Simulation summary

Within DFT-r2SCAN, a Ga atom (with a share of the trapped electrons; neighbours O at 1.86, 1.87 and 1.94 Å; nearest metal Ga at 2.47 Å; 3.95 Å from the defect) at interstitial H (charge -1; as a hydroxyl; nearest metals Zn at 2.4 Å, In at 2.6 Å, Ga at 2.6 Å, Ga at 2.6 Å and Zn at 2.7 Å) in amorphous mixed oxide of indium, gallium and zinc in the atomic proportions 1:3:6 (remark: a learned potential made the glass; metals trap two of the electrons, and in HSE06 such forms are almost never as stable as charge +1) is found to have a gain of s electrons in the atom's sphere (relative to the same atom without the defect) of 0.11.

An N atom (in C4H12N2Ti; bonded to 2 C and Ti, and to W of the surface) of the adsorbed product of the step Ti(NMe2)3* → Ti(NMe2)2* + NMe2* (earlier: Ti(NMe2)4 dissociates at its bond to NMe2) on clean W(110) (surface coverage 0.88 nm⁻²) was studied in r²SCAN ΔSCF on r²SCAN+rVV10 geometries (remark: its lab check passed, but had no case like this; the product may have lower forms), where its core-level N 1s binding energy (from the Fermi level, calibrated to one measured line) equals 398.45 eV.

the vapor-phase oxidative addition (OA) step IrCl3 + SiH2Cl2 → IrH(SiHCl2)Cl3 was studied in ωB97X-D3(BJ) (remark: a species has a lower, rearranged form; a species is a high-lying triplet, not what would really form), where its reaction entropy at 298 K and 1 bar equals -166.8 J/(mol K) and its zero-point contribution to the reaction enthalpy equals 4.5 kJ/mol.

gaseous Zn(NCO) (name: (isocyanato)zinc) was studied in binary-encounter-Bethe (BEB) theory on G0W0 levels//ωB97X-D3(BJ) (remark: not checked against measurements), where its total electron-impact ionization cross section at 10 eV equals 0.0792 Å², its total electron-impact ionization cross section at 12 eV equals 0.482 Å², its total electron-impact ionization cross section at 15 eV equals 1.21 Å², its total electron-impact ionization cross section at 20 eV equals 2.68 Å², its total electron-impact ionization cross section at 30 eV equals 4.92 Å² and its total electron-impact ionization cross section at 50 eV equals 7.04 Å².

an extra Be atom in porous organosilicate glass (SiCOH) with two methyl groups to three Si (net charge +1, mean of per-cell minimum-energy sites) was studied in DFT-r2SCAN (remark: the glass is a bond-switching model), where its Bader charge of Be equals 1.77 e and its net spin moment equals 1 μB.

the reaction NH* → H* + N* on Al/Cu-terminated θ-CuAl2(101) was studied in rev-vdW-DF2 (remark: not checked against measurements; the surface itself rearranges), where its reaction energy (each species adsorbed separately) equals -0.01 eV.

a Sb adatom on Ag(100) was studied in transition-state theory on PBEsol with r²SCAN+rVV10's prefactor (remark: the same calculation in r2SCAN+rVV10 missed its lab check on barriers), where its rate per path of hopping in the easiest direction (25 °C) equals 0.070 s⁻¹, its rate per path of hopping in the easiest direction (100 °C) equals 36 s⁻¹, its rate per path of hopping in the easiest direction (250 °C) equals 46000 s⁻¹ and its rate per path of hopping in the easiest direction (400 °C) equals 2.4e+06 s⁻¹.

Within DFT-PBEsol, the step along [1-10] on the (110) surface of MoSi2 (C11b structure, unreconstructed, one layer high, from the vicinal (3 3 -2) surface with terraces 11.7 Å wide, second lowest-energy edge termination in PBEsol at midway chemical potentials, whose least coordinated atom is Si with 5 neighbours, stoichiometric, mean over the Si atoms with 8 neighbours within 3.13 Å) is found to have an outward displacement from the bulk site (normal to the vicinal surface) of -0.04 Å and a mean change in its bond lengths from the bulk of -0.5 %.

Within DD-r²SCAN, N at the O position in cuprite Cu2O (net magnetization 1 μB (q = 0), 0 μB (q = -1)) is found to have a mass-weighted displacement ΔQ between the charge states (0/-1) of 2.39 amu^½ Å and a largest displacement of an atom between the charge states (0/-1) of 0.09 Å.

S grain-boundary diffusion in the (11-24)[1-100] symmetric tilt GB of HCP Ru was studied in DFT-PBEsol (remark: the same calculation in r2SCAN missed its lab check), where its segregation energy from its most stable site in bulk Ru (negative if bound) equals -2.52 eV.

Within r²SCAN ΔSCF on r²SCAN+rVV10 geometries, a C atom (bonded to 3 H and N; one of 4 alike) of intact adsorbed SiMe2(NMe2)2 on clean anatase TiO2(101) (surface coverage 0.86 nm⁻²) (remark: its lab check passed, but had no case like this) is found to have a core-level C 1s binding energy (from the vacuum level of the adsorbate-free surface, calibrated to one measured line) of 290.84 eV.

Within DLPNO-CCSD(T)/CBS//B3LYP-D4 plus ωB97M-V/SMD solvation, H3PO4-mediated Si–O bond scission in the SiO2 model cluster SiF3-OSiH3 in water (etchant 1 mol dm⁻³, 1 additional explicit solvent water, associative mechanism) (remark: this method missed its lab check) is found to have a Gibbs energy of the reactant complex relative to the separated reactants (25 °C) of 28.5 kJ/mol, a Gibbs energy of the first intermediate relative to the separated reactants (adduct, 25 °C) of 26.1 kJ/mol, a Gibbs energy of the second transition state relative to the separated reactants (Si-O forms, 25 °C) of 54.4 kJ/mol, a Gibbs energy of the second intermediate relative to the separated reactants (adduct, 25 °C) of 46.5 kJ/mol, a Gibbs energy of the third intermediate relative to the separated reactants (adduct, 25 °C) of 47.5 kJ/mol and a Gibbs energy of the fourth transition state relative to the separated reactants (H transfer, 25 °C) of 61.3 kJ/mol.

Within DFT-r2SCAN, a H interstitial in cubic ZnSe (net magnetization 0 μB (q = +1), 1 μB (q = 0)) (remark: a lower electronic state was found; one charge is never the lowest (negative U); one vibration describes it poorly; such barriers missed their lab check, and real ones can be far lower) is found to have a classical capture barrier from the configuration-coordinate curves (electron capture at charge +1) of 0.42 eV and a classical capture barrier from the configuration-coordinate curves (hole capture at charge 0) of 0.18 eV.

Ru diffusion along the coincidence interface of Mo(001) with TiN(001) (matched at 8:9 surface cells, rotated by 45°, TiN strained by -0.7% and -0.7%) was studied in DFT-PBEsol (remark: the same calculation in r2SCAN missed its lab check; an idealized interface), where its segregation energy from its most stable site in bulk Mo (negative if bound) equals -1.84 eV.

Within LAK ΔSCF on r²SCAN geometries, an O atom (neighbours Ga at 1.86 Å (which has 4 O), Ga at 1.90 Å (4 O), Ga at 1.94 Å (3 O); 2.88 Å from the defect) at an O vacancy with one H 2.2 Å away (charge -1; as H on metal; the missing O was bonded to 2 Ga and 1 Zn; the metals nearest to the vacant site are Ga at 1.6 Å, Ga at 1.7 Å, Zn at 2.4 Å, Ga at 3.0 Å and Ga at 3.1 Å) in amorphous Ga-Zn oxide (Ga:Zn = 5:1) (remark: not checked against measurements; a learned potential made the glass; metals trap two of the electrons; without the cell's charged background, about 0.2 eV higher per unit of positive charge) is found to have a core-level O 1s binding-energy shift (relative to its element's mean in the defect-free film) of 0.45 eV.

A Si dangling bond (backed by three Si, a centre of the Pb family) near the interface of SiO2 on fully strained Si0.75Ge0.25(110) (a∥ = a_Si) (0.7 Å into the Si0.75Ge0.25 from interface 2, total charge 0, reaction: Si-H + H2O → Si-OH + H2) was studied in RPBE + transition-state theory with a kT/h prefactor (remark: one path at one site in one model; the bonds that change differ from those named; the reactants have a lower arrangement; not checked against measurements), where its log10 of the zero-point-corrected forward rate per second (at 125 °C) equals 1.1 and its log10 of the zero-point-corrected forward rate per second (at 400 °C) equals 6.2.